Calculated properties

At the LAK level, Hf6SeS5 [P-62m] (remark: doubtful: it includes the strain energy of another functional's geometry) shows a mixing enthalpy with respect to P63/mmc HfSe and P63/mmc HfS of 10.65 meV atom⁻¹.